triclinic V$_{13}$Re$_2$ [P$\bar{1}$], (1$\bar{2}$1)-oriented surface | r²SCAN | workfunction 4.77 eV
TiP-type ZrAs [P6$_3$/mmc], (10$\bar{1}$2)-oriented surface | r²SCAN | workfunction 3.32 eV
Ta2V3Si [P63/mmc], (10-10) surface | r²SCAN | workfunction 4.39 eV
hexagonal YRu$_3$B$_2$ [P6/mmm], (30$\bar{3}$1)-oriented surface | r²SCAN | workfunction 4.04 eV